1. Li₄Zn₂GeSi in No. 187: r²SCAN magnetization M 0.00 μ_B/atom